We ran PBE+D3(BJ) on a tellurium dopant on a sulfur site (site 5 of 5) in Hf3S5Se (space group P3m1) (substituted fraction x = 1/20) and found that its lattice constant a is 3.634 Å, its lattice parameter c is 17.68 Å, its mean dopant–neighbour distance over the 3 closest atoms is 2.861 Å and its relative variation of the volume per atom is 2.147 %.
When Pd substituting for Pt (site 1 of 2) in Pt2Ni2GeSi3 (space group Pm) (25% Pd) is calculated with DFT-PBEsol, the lattice constant a is 5.397 Å, the unit-cell parameter b is 3.447 Å, the lattice parameter c is 5.859 Å, the mean dopant–neighbour distance over the 10 closest atoms is 2.632 Å and the relative variation of the volume per atom is -0.338 %.